Calculated properties

Zr$_{2}$Ni$_{3}$Rh$_{3}$ (Pmmm, No. 47); r²SCAN; calculated VBM–CBM gap: 0.0 eV
Zr$_{2}$PTe$_{2}$ (P-3m1, No. 164); r²SCAN+rVV10; calculated VBM–CBM gap: 0.0 eV
AuTaO$_{4}$ (C2/c, No. 15); r²SCAN; calculated VBM–CBM gap: 1.4 eV
TiVIr3Zn (P4/nmm); r²SCAN; calculated VBM–CBM gap: 0.0 eV
LaTaN$_{3}$ (P2$_{1}$/c, No. 14); r²SCANh; calculated VBM–CBM gap: 1.4 eV
Ba$_{3}$VTe$_{4}$Br (I4/mcm, No. 140); PBE; calculated VBM–CBM gap: 0.0 eV
K$_{2}$NaScAs$_{2}$ (Ibam, No. 72); HSEsol; calculated VBM–CBM gap: 1.9 eV
Ca$_{3}$AgRuO$_{6}$ (R-3c, No. 167); r²SCAN; calculated VBM–CBM gap: 1.2 eV